| Formula | Case | Method | Remark | Reaction threshold energy from thermochemistry at 0 K [eV] |
|---|---|---|---|---|
| gas-phase dissociative ionization e⁻ + SiMe(OH)2 → SiMe(OH)⁺ + OH + 2 e⁻ | - | ωB97M-V//ωB97X-D3(BJ) | not checked against measurements | 11.93 |
| the gas-phase ion-pair formation e⁻ + LaCp → La⁺ + Cp⁻ + e⁻ | - | PBE0-D3(BJ)//ωB97X-D3(BJ) | not checked against measurements; a ground state's spin is unsure; an atom's spin-orbit lowering may be too small | 7.86 |
| formation of the CHBrI⁺/Cl⁻ ion pair in electron collisions with free CHClBrI molecules | - | CCSD(T)//ωB97X-D3(BJ) | not checked against measurements | 7.49 |
| the gas-phase dissociative ionization e⁻ + IrH2F → IrHF⁺ + H + 2 e⁻ | - | B2GP-PLYP-D3(BJ)//ωB97X-D3(BJ) | not checked against measurements | 12.53 |
| gas-phase dissociative ionization e⁻ + Si(NMe2)(OH) → Si(NMe2)⁺ + OH + 2 e⁻ | - | r2SCAN-D4//ωB97X-D3(BJ) | not checked against measurements | 11.55 |
| electron-attachment-induced fragmentation of vapor-phase WSCl₃ into WSCl₂⁻ and neutral Cl | - | ωB97M-V//ωB97X-D3(BJ) | not checked against measurements; a ground state's spin is unsure | 1.66 |
| the gas-phase dissociative electron attachment e⁻ + SiH(OMe) → SiH⁻ + OCH3 | - | B2GP-PLYP-D3(BJ)//ωB97X-D3(BJ) | not checked against measurements | 3.49 |
| gas-phase dissociative electron attachment e⁻ + Mo(CO)3(CNMe) → Mo(CO)3 + CNMe⁻ (as loosely held pieces) | CNMe: methyl isocyanide | r2SCAN-D4//ωB97X-D3(BJ) | not checked against measurements | 1.99 |
| electron-induced loss of a singly charged oxygen cation from gas-phase RhOCl₂ leaving neutral RhCl₂ and 2 free electrons | - | PBE0-D3(BJ)//ωB97X-D3(BJ) | not checked against measurements | 17.20 |
| gas-phase dissociative ionization e⁻ + MoO2Cl2(SMe2) → MoO2Cl2 + Me2S⁺ + 2 e⁻ | - | r2SCAN-D4//ωB97X-D3(BJ) | not checked against measurements | 8.97 |
| electron-attachment-induced fragmentation of vapor-phase CHFClI into CFClI⁻ and neutral H | - | PBE0-D3(BJ)//ωB97X-D3(BJ) | not checked against measurements | 1.72 |
| gas-phase dissociative ionization e⁻ + BCl(NEtMe) → B(NEtMe) + Cl⁺ + 2 e⁻ | - | PBE0-D3(BJ)//ωB97X-D3(BJ) | not checked against measurements | 17.00 |